First-principles data

Formula & Symmetry & Case & Method & Remark & Result \\
\hline
a bilayer of SnSSe (Se-Sn-S from the bottom) on HfSe2 in AbC BcA stacking & - & sites lettered from the bottom, anions in capitals, strained to a common lattice & r²SCAN+rVV10 & not checked against measurements & valence band maximum relative to the vacuum above (at Γ) -6.245 eV; share of the valence band maximum on layer 1 from the bottom 99 %; share of the valence band maximum on layer 2 from the bottom 1 %; conduction band minimum relative to the vacuum above (at M) -5.494 eV; share of the conduction band minimum on layer 1 from the bottom 40 %; share of the conduction band minimum on layer 2 from the bottom 60 % \\
a (111) superlattice of perovskite SrTiO3 and BaZrO3 & - & 2 and 2 cation planes in turn, stress-free, space group P1 & DFT-LDA & not checked against measurements & theoretical band gap 2.4 eV \\
amorphous gallium zinc oxide with an atomic Ga:Zn ratio of 1:1 & - & Ga atom (neighbours O at 1.85, 1.87 and 1.90 Å; H at 1.63 Å; nearest metal Zn at 2.95 Å; 1.63 Å from the defect) at an O vacancy holding one H (charge 0; as H on metal; the missing O was bonded to 3 Ga; nearest metals Ga at 1.9 Å, Ga at 2.0 Å, Ga at 2.4 Å, Zn at 2.9 Å and Zn at 3.4 Å) & r²SCAN & a learned potential made the glass; it may ionize in a larger cell; this form is never the stable one in HSE06 & net s spin on the atom (in its PAW sphere) 0.066 electrons; net p spin on the atom (in its PAW sphere) 0.047 electrons; net d spin on the atom (in its PAW sphere) 0.001 electrons \\
(0001)-oriented wurtzite-type Ga0.67Sc0.33N between W-terminated WN(0001) electrodes at zero bias & - & thickness 8 cation planes, zigzag-chain ordered alloy (minority cation), NiAs-type WN electrodes strained to the film's lattice, monodomain & RPBE on r²SCAN+rVV10 geometries & the same calculation in r2SCAN+rVV10 missed its lab check; an interface reacted; includes any change in the interface's bonding & change in the electron barrier on polarization switching (pointing away from the electrode minus toward it) 0.00 eV \\
hexagonal Pd2Si & P-62m, No. 189 & yttrium diffusion via vacancies, substitutional on the Pd site, paired with V_Pd & PBEsol on r²SCAN geometries & the same calculation in r2SCAN missed its lab check & activation energy of diffusion at a fixed vacancy concentration 1.20 eV \\
reaction SiHCl3* → SiCl3* + H* on Ni-terminated δ-Ni2Si(100) (axes b < a < c) precovered with 2.9 PF3 per nm² & - & supercell area of 1.05 nm² & harmonic transition-state theory on optB88-vdW//rev-vdW-DF2 & the same calculation in rev-vdW-DF2 missed its lab check on clean surfaces' barriers; the layer rearranges into a higher form than its reference, and a lower one may exist & log10 of the backward rate constant in s⁻¹ (300 °C, per site at unit coverages) 8.6; log10 of the reaction probability per collision from the gas (300 °C, if the layer doesn't block it) 0.0 \\
interstitial H in amorphous In-Ga-Mg-O with an In:Ga:Mg atomic ratio of 1:1:1 & - & averaged across samples & HSE & a learned potential made the glass; not checked against measurements; the RPA puts such levels lower in energy & transition level below conduction band (+1/-1, between each charge's most stable site, counting only the hydride at -1) -0.60 eV; transition level below conduction band (+1/-1, between each charge's most stable site) -0.19 eV \\
amorphous indium gallium oxide with an atomic In:Ga ratio of 1:2 & - & H atom (neighbours Ga at 1.59 Å (which has 3 O), Ga at 2.00 Å (4 O); nearest O at 2.52 and 2.55 Å) at an O vacancy holding one H (charge -1; as H on metal; the missing O was bonded to 3 Ga; nearest metals Ga at 1.6 Å, Ga at 2.1 Å, Ga at 2.9 Å, In at 3.1 Å and In at 3.4 Å) & HSE06 on r²SCAN geometries & such values missed their lab check, which had only other elements; a learned potential made the glass; metals trap two of the electrons, and in HSE06 such forms are almost never as stable as charge +1; includes a lasting rearrangement of the glass & quadrupole coupling C_Q of ²H 0.086 MHz; field-gradient asymmetry η 0.12 \\
α-Al2O3 & - & point defect Rh_i, charge 0, spin 1/2, about C1 symmetry, nucleus: Al with 5 O at 1.80 to 1.98 Å, 2.42 Å from the atom with the most spin & HSE & the isotropic part lacks core polarization & isotropic ²⁷Al hyperfine coupling a -20.5 MHz; axial ²⁷Al hyperfine coupling b (A∥ = a + 2b) 0.53 MHz \\
gas-phase insertion MoHCp(CO)3 + SiCl2 → Mo(SiHCl2)Cp(CO)3 & - & - & PBE0-D3(BJ)//ωB97X-D3(BJ) & the same calculation in ωB97M-V missed its lab check on activation energies & activation enthalpy at 298 K (from separated reactants, singlet path) 20.7 kJ/mol \\
HI* on Si-terminated NbSi2(10-12) precovered with 9.8 Si*/nm² & - & supercell area of 1.53 nm² & r²SCAN+rVV10//rev-vdW-DF2 & the same calculation in rev-vdW-DF2 missed its lab check on clean surfaces; an adsorbed state may be short-lived; it binds differently on the clean surface & change in adsorption energy from the clean surface (positive if weaker) 0.05 eV \\
rutile GeO2 & - & Ga_Ge–Si_Ge, charge 0, spin 1/2, about Cs symmetry, nucleus: Ga with 6 O at 1.89 to 2.08 Å, part of the defect, 2.08 Å from the atom with the most spin & HSE & the isotropic part lacks core polarization & principal ⁶⁹Ga hyperfine value (smallest in size) -29.4 MHz; principal ⁶⁹Ga hyperfine value (middle in size) -30.2 MHz; principal ⁶⁹Ga hyperfine value (largest in size) -31.6 MHz \\
single Co adatom on Mo(110) with 0.25 ML Zr substituted into the top layer & - & - & r²SCAN+rVV10 & functionals disagree on its spin; the added element's arrangement is assumed & distance to the nearest Mo atom (at the easiest hop's saddle) 2.32 Å; height above the clean surface's outermost atom (at the easiest hop's saddle) 1.81 Å; Bader charge (at the easiest hop's saddle) -0.24 e; magnitude of its Hirshfeld spin moment (at the easiest hop's saddle) 2.02 μB \\
amorphous oxide with a metal composition of In:Ga:Zn = 3:1:1 & - & O atom (bonded to 2 In and 2 Ga; 3.90 Å from the defect) at an O vacancy holding one H (charge +1; as H on metal; the missing O was bonded to 3 In; nearest metals In at 2.0 Å, In at 2.1 Å, In at 2.3 Å, Zn at 2.8 Å and Ga at 3.3 Å) & r²SCAN & not checked against measurements; a learned potential made the glass; includes a lasting rearrangement of the glass; without the cell's charged background, about 0.2 eV higher per unit of positive charge; with the core hole its sign may differ & initial-state O 1s binding-energy shift (relative to its element's mean in the defect-free film) 0.14 eV; initial-state O 1s binding-energy shift (relative to the same atom without the defect) -0.12 eV \\
monoclinic HfO2 & - & Sc_Hf–Ta_Hf, most favourable atomic arrangement for each defect charge & DD-r²SCAN & not checked against measurements & relaxation volume (charge +1, Fermi level at the valence band top) -3.7 Å³; relaxation volume (charge +1, Fermi level at the conduction band bottom) -2.5 Å³ \\
cubic SiC & F-43m, No. 216 & (110) equi-biaxial tensile straining with free Poisson relaxation perpendicular to the plane & r²SCAN & - & distance between the Si-C neighbours that the load stretches most (at 22% biaxial strain) 2.394 Å \\
Ga replacing As near the interface between pseudomorphic In0.5Ga0.5As and the InP(001) substrate & - & 3.8 Å into In0.5Ga0.5As from interface 1, local environment 2 Ga + 2 In & HSE & one site in one model; one charge is only metastable; this method missed its lab check & transition level above valence band of InP (+1/0) 0.42 eV; transition level below conduction band of InP (+1/0) 0.90 eV; transition level above valence band of In0.5Ga0.5As (-1/-2) 0.75 eV; transition level below conduction band of In0.5Ga0.5As (-1/-2) -0.24 eV; transition level above valence band of InP (-1/-2) 1.21 eV; transition level below conduction band of InP (-1/-2) 0.11 eV \\
cubic OsAl & Pm-3m, No. 221 & point defect Si_Os & r²SCAN & not checked against measurements & solution energy (against bulk Si and bulk Os) 0.72 eV \\
amorphous oxide with a metal composition of In:Ga:Zn = 2:3:1 & - & In atom (bonded to 6 O at 2.17 to 2.28 Å), pristine, quenched model 8 & r²SCAN & such values missed their lab check, which had only other elements; a learned potential made the glass; the sign means little, as η is near 1 & quadrupole coupling C_Q of ¹¹⁵In 83 MHz; field-gradient asymmetry η 1 \\
one additional B atom incorporated in an amorphous Ti60Ni40 matrix & - & in one cell, at the highest saddle of the easiest endless path, with nearby atoms Ni 1.90, Ni 1.92, Ti 2.19, Ti 2.31, Ti 2.40, Ti 2.41 Å away, without zero-point energy & RPBE on rescaled r²SCAN geometries & not checked against measurements; a learned potential made the glass & activation energy of permeation (per atom, from α-rhombohedral B) 0.38 eV \\
amorphous In-Ga-Zn oxide (In:Ga:Zn = 3:2:1) & - & In atom (bonded to 6 O; 3.53 Å from the defect) at an O vacancy holding two H (charge 0; as two H on metals; the missing O was bonded to 1 In and 2 Ga; nearest metals Ga at 2.1 Å, In at 2.1 Å, Ga at 2.4 Å, Ga at 3.2 Å and In at 3.7 Å) & LAK on r²SCAN geometries & such values missed their lab check, which had only other elements; a learned potential made the glass; the sign means little, as η is near 1 & quadrupole coupling C_Q of ¹¹⁵In -120 MHz \\
cubic RuTi & Pm-3m, No. 221 & point defect Sc_Ti & optB86b-vdW on r²SCAN geometries & not checked against measurements & solution energy (against bulk Sc and bulk Ti) 0.19 eV \\
interstitial H near the interface of orthorhombic Hf0.5Zr0.5O2(100) on amorphous SiO2 & - & 2.3 Å into the orthorhombic Hf0.5Zr0.5O2 from interface 1, bonded to 1 O at charge +1, bonded to 1 Si at charge -1 & HSE & one site in one model; its depth differs with its charge; this method missed its lab check & transition level above valence band of orthorhombic Hf0.5Zr0.5O2 (+1/-1) 3.49 eV; transition level below conduction band of orthorhombic Hf0.5Zr0.5O2 (+1/-1) 2.07 eV; transition level above valence band of amorphous SiO2 (+1/-1) 4.09 eV; transition level below conduction band of amorphous SiO2 (+1/-1) 3.38 eV \\
the gas-phase dissociation AlMe2(NC4H8) → AlMe(NC4H8) + CH3 & - & ligand: pyrrolidino & PBE0-D3(BJ)//ωB97X-D3(BJ) & not checked against measurements & bond dissociation energy at 0 K 3.42 eV \\